DFT results

Cd1 Hg2 S3(310) [Cmc2<sub>1</sub>, #36] / r²SCAN+rVV10 (remark: perhaps lowered by a distortion) / γ<sub>surf</sub> 0.38 J/m²
Ho1 Ni5 Zn7(010) [Imm2, #44], spin polarization neglected / DFT-r2SCAN / γ<sub>surf</sub> 1.54 J/m²
Y7GaCr8Te8O48 [P-1], (001) surface / r²SCAN+U / γ<sub>surf</sub> 1.47 J/m²
C14 Laves phase ZrRu<sub>2</sub>(20-23) / DFT-r2SCAN / γ<sub>surf</sub> 2.63 J/m²